Simulation summary

When YLuCl2Br4 in C2 is calculated with optB88-vdW (remark: doubtful), the conduction-band effective mass is 1.01 m0.

We ran TASK on Pb₄Cd₂Se₅Te in #164 and found that its conduction-band effective mass is 0.20 m0.

We ran HLE16 on MgGeF₄ in #1 (remark: doubtful) and found that its conduction-band effective mass is 2.46 m0.

We ran rVV10 on ScTl5S4 in C2/m (remark: doubtful: the gap is so narrow that the bands may be inverted) and found that its conduction-band effective mass is 0.36 m0.

When CaPS3 in C2/m is calculated with MS-B86bl, the conduction-band effective mass is 0.73 m0.

When pyrophyllite dehydroxylate (Al₂Si₄O₁₁) is calculated with r2SCAN+D3(BJ), the conduction-band effective mass is 0.51 m0.

When CsCuSe in #63 is calculated with PBEsol, the conduction-band effective mass is 0.34 m0.

When a 2D sheet of HfNAt in #59 (2 layers) is calculated with rev-vdW-DF2, the conduction-band effective mass is 0.26 m0.

When AuAlClBr₃ in #1 is calculated with TASK, the conduction-band effective mass is 0.66 m0.

We ran r2SCAN on Cd₃Zn₃Te₂S₂Se₂ in #8 and found that its conduction-band effective mass is 0.12 m0.

We ran HSE06 on Cs₂Rh₂Se₃S in #8 (remark: doubtful) and found that its conduction-band effective mass is 0.33 m0.

We ran LDA on HfSn2S4Se2 in C2/m (remark: doubtful: the gap is so narrow that the bands may be inverted) and found that its conduction-band effective mass is 0.75 m0.

We ran r2SCAN+D3(BJ) on Mo₂S₂SeTe in #12 (remark: doubtful) and found that its conduction-band effective mass is 0.81 m0.

We ran LDA on SrBeAsH in #156 and found that its conduction-band effective mass is 0.67 m0.

When Zn₂WMoN₄ in #187 is calculated with r2SCAN, the conduction-band effective mass is 0.50 m0.

We ran r2SCAN on CsLiCd3O4 in Cm and found that its conduction-band effective mass is 0.27 m0.

We ran PBEsol on InAl4As4Sb in R3m and found that its conduction-band effective mass is 0.08 m0.

We ran HSE06 on Sc4AlInN6 in Cmmm and found that its conduction-band effective mass is 0.31 m0.

When LaBS₃ in #11 is calculated with HSE06, the conduction-band effective mass is 0.83 m0.

When Sr₅Ca₃Ni₂S₁₂ in #155 is calculated with r2SCAN, the conduction-band effective mass is 0.51 m0.

When Cs₂SrMnBr₆ in #164 is calculated with HISS, the conduction-band effective mass is 0.38 m0.

When Rb4Li4SeSTe2 in I4mm is calculated with r2SCAN, the conduction-band effective mass is 0.29 m0.

We ran TM on Li₂TlAsS₄ in #121 and found that its conduction-band effective mass is 0.84 m0.

We ran TPSS on Mg₁₂S₁₀TeSe in #5 and found that its conduction-band effective mass is 0.28 m0.

When Mg₄Cd₃Hg₃S₂Se₈ in #6 is calculated with r2SCAN, the conduction-band effective mass is 0.11 m0.

When AgZnGaTe₃ in #8 is calculated with mTASK, the conduction-band effective mass is 0.12 m0.

We ran r2SCAN on Ba2MnB2O6 in C2/m (remark: not the ground state; doubtful: two programs disagree under PBEsol) and found that its conduction-band effective mass is 1.48 m0.

We ran r2SCAN on SrZnOTe in P63mc and found that its conduction-band effective mass is 0.22 m0.

We ran HLE17 on Mg₃Cd₃SSe₅ in #8 and found that its conduction-band effective mass is 0.23 m0.

We ran rVV10 on VCdI₄ in #12 and found that its conduction-band effective mass is 0.45 m0.

We ran LDA on CaPb₂Te₃ in #71 and found that its conduction-band effective mass is 0.15 m0.

We ran PBEsol on Al₂Ge₂O₇ in #14 and found that its conduction-band effective mass is 0.37 m0.